Computed values

Q: What does r²SCAN give for NiSr6Ba8 (space group R-3)?
A: The mean Bader basin volume V_Bader of Ba is 52.8 Å^3, the mean Bader basin volume V_Bader of Sr is 69.8 Å^3 and the mean Bader basin volume V_Bader of Ni is 43.0 Å^3.

Task: estimate the r2SCAN+rVV10 result for CeRbTeSe (space group R3m).
Answer: mean Bader basin volume V_Bader of Rb 29.6 Å^3, mean Bader basin volume V_Bader of Ce 22.5 Å^3, mean Bader basin volume V_Bader of Te 50.3 Å^3 and mean Bader basin volume V_Bader of Se 42.2 Å^3